{"formula": "[PbCl(H2O)3]⁺(aq)", "case": "distorted seesaw, singlet", "xc": "ωB97M-V/SMD//B3LYP-D4 with no outer waters", "lead–chlorine Wiberg bond order (WBO)": 0.65, "lowest Pb–OH2 Wiberg bond index": 0.20, "maximum lead–water bond order (Wiberg)": 0.26}